Simulation summary

Bi2AlAu3 (space group Pm) was studied in r2SCAN, where its ΔHf equals -0.08 eV/atom.